DFT results

## Si₃C [P-4m2, #115]
r2SCAN meta-GGA results
density of states within about 0.2 eV of the Fermi level: 0.075 states/eV per atom
shear modulus (Hill average): 96.25 GPa
Young's modulus (Hill average): 232.5 GPa
elastic constant C11: 231.7 GPa
elastic constant C12: 71.02 GPa
elastic constant C13: 82.34 GPa